DFT results

MnAl2 (space group Fddd), C_i^0, 24-site supercell, μ_Al at the Al-rich limit | PET-OMat-S (machine-learned potential) | E_f 0.63 eV